r2SCAN predicts that the hafnium self-interstitial (Hf_i) in monoclinic hafnium oxide (space group P2_1/c, No. 14) (ground-state configuration in each charge state) (remark: not checked against measurements) has a trace of the relaxation volume tensor for q = +3, EF at the VBM of 18.1 Å³ and a charge-state +3 relaxation volume, Fermi level pinned to the conduction band edge of 20.7 Å³.
HSE06-D3(BJ)//r2SCAN+rVV10 gives the reaction [C2H3O2]* + Mo(NtBu)2(NMe2)2 → NMe2* + [C2H3O2]Mo(NtBu)2(NMe2) (Mo(NtBu)2(NMe2)2 = bis(tert-butylimido)bis(dimethylamido)molybdenum) at a full inhibitor layer of acetic acid (bound by AcOH + OH* → C2H3O2* + H2O; 3.4 per nm²), less one molecule per cell, on amorphous SiO2 with 4.1 OH/nm² (1.45 nm² supercell) (remark: not checked against measurements; an unconfirmed saddle; one patch of a glass that a learned potential made; the slab has a lower form) an apparent barrier (transition state vs. separated reactants) of 0.07 eV and a transition-state energy relative to the adsorbed state of 1.09 eV.
RPBE//rev-vdW-DF2 gives the reaction N2H4* + Br* → NH2NH* + HBr* on Mo(110) precovered with 5.3 Br per nm² (1.12 nm² cell) (remark: the layer rearranges into a higher form than its reference, and a lower one may exist; the clean surface's value is doubtful) a transition-state energy relative to that on the clean surface, both referenced to the gas phase of 1.25 eV.
ωB97X-D3(BJ) predicts that gaseous IrOBr3⁺ (doublet, cation of: tribromooxoiridium) has a Hirshfeld partial charge on iridium of 0.56 e, a Hirshfeld partial charge on oxygen of -0.06 e, an algebraically smallest Hirshfeld charge of an individual bromine atom of 0.15 e, a highest q_Hirshfeld among the Br atoms of 0.18 e, a Hirshfeld spin population on the Ir atom of 0.43 and a Hirshfeld spin population on the O atom of 0.34.
ωB97M-V//ωB97X-D3(BJ) predicts that loss of F⁺ from gas-phase GaFBr2⁺ leaving neutral GaBr2 (remark: not checked against measurements) has an E_diss at 0 K of 11.66 eV.
HSE06 predicts that interstitial H near the SiO2/Si(110) interface (0.0 Å into the Si from interface 2, bonded to 1 O at charge +1, bonded to 1 Si at charge -1) (remark: one site in one model; a charge may be bound only by the small cell; this method missed its lab check) has an isotropic hyperfine coupling constant A_iso of the 29Si nucleus with the most spin density, charge state 0 of -282.1 MHz.
rev-vdW-DF2 predicts that CCCC* on the Si-terminated RhSi(011) surface (MnP structure type, axes b < a < c) has a q_ads (Bader) of -1.67 e, an adsorption-induced work function shift Δφ for a surface area of 1.58 nm² per adsorbate of 0.27 eV and a highest harmonic vibrational frequency of the adsorbate of 1960 cm-1.
collision-limit rate theory on r2SCAN-D4//ωB97X-D3(BJ) gives the gas-phase ligand exchange Al(CH3CH(CH3)O)(CH3)2 + AlH3 → AlH(CH3)2 + AlH2(CH3CH(CH3)O) (remark: not checked against measurements; no saddle was found, and the real rate may be far lower; the pair may be trapped as a complex) a log10 k∞ at 100 °C (upper limit, k∞ in cm³ molecule⁻¹ s⁻¹) of -9.5, a log10 k∞ at 200 °C (upper limit, k∞ in cm³ molecule⁻¹ s⁻¹) of -9.4, a log10 k∞ at 300 °C (upper limit, k∞ in cm³ molecule⁻¹ s⁻¹) of -9.3 and a log10 k∞ at 400 °C (upper limit, k∞ in cm³ molecule⁻¹ s⁻¹) of -9.3.
LAK on r2SCAN geometries gives an O atom (bonded to 2 Ga and 1 Zn; 2.47 Å from the defect) at an O vacancy holding two H (charge +2; as one H on metal and a hydroxyl; the missing O was bonded to 3 Ga; nearest metals Ga at 1.6 Å, Ga at 2.0 Å, Ga at 2.7 Å, Ga at 3.4 Å and Ga at 3.4 Å) in amorphous GaZnO_x (Ga/Zn = 2/1) (remark: such values missed their lab check; a learned potential made the glass; includes a lasting rearrangement of the glass) a ¹⁷O C_Q of 5.49 MHz.
ωB97X-D3(BJ) gives the addition MoO2Cl2(g) + NH3(g) → MoO(NH2)(OH)Cl2(g) an atomic charge of Mo in the first reactant from Hirshfeld population analysis of 0.89 e, an internuclear distance of the reacting H–N bond in the second reactant of 1.01 Å and a Mayer bond index for the H-N bond that reacts in the second reactant of 1.00.
r2SCAN on PBEsol geometries predicts that random substitution of nickel by silicon in cubic nickel disilicide (NiSi2) (space group Fm-3m, No. 225) (concentration 36% on the nickel sublattice, 12.1 per 100 sites overall) (remark: the lattice partly rebuilt itself on relaxing; a cell changed shape, which a film might not allow) has an approximate Ni share of the projected DOS at the Fermi level of 48 % and an approximate Si share of the projected DOS at the Fermi level of 52 %.
RPBE-D3//r2SCAN+rVV10 predicts that bare Si(111)-(2×2) with adatoms and rest atoms, with adsorbed HCl (coverage 0.65 per nm², reacted: split into Cl (on Si) and H (on Si), 1 Cl-H bond opened) (remark: the same calculation in r2SCAN+rVV10 missed its lab check; other products may be lower) has a ΔE_ads, reactive, from the gas phase (exothermic < 0) of -2.33 eV.
r2SCAN predicts that an O atom (bonded to 2 In, 1 Ga and 1 Zn at 1.93 to 2.22 Å) in a-InGaZnO4 (cooling rate 270 K/ps) (defect-free quenched configuration #4) (remark: such values missed their lab check; a learned potential made the glass) has a ¹⁷O C_Q of -2.55 MHz and an electric-field-gradient (EFG) asymmetry η of 0.58.
r2SCAN-D4//PBE0-D3(BJ) predicts that the gas-phase reaction Mo(NEt2)6 + H2O → Mo(NEt2)5(OH) + HNEt2 (remark: not checked against measurements; a species has a lower, rearranged form) has a reaction enthalpy at 298 K of -67.3 kJ/mol.
PBE0-D3(BJ)/SMD//B3LYP-D4 gives the aqueous cleavage of the Ge-O bond of Ge(OH)3-OSiH3 (a cluster model of SiGe's oxide) by water (3 further explicit waters, in pure water, associative path) (remark: this method missed its lab check) a ΔG‡ at 25 °C (maximum rise in G from the reactants or any prior minimum) of 46.9 kJ/mol and a log10 of the reaction rate per bond in 1/s from the Eyring equation for pure water at 25 °C of 4.6.
ωB97X-D3(BJ) predicts that gaseous SbEt (name: ethylantimony) has a Hirshfeld partial charge on antimony of 0.10 e, a net Hirshfeld charge on the Et ligand of -0.10 e, a Hirshfeld spin population on the Sb atom of 1.87 and a Hirshfeld spin pop. on Et of 0.13.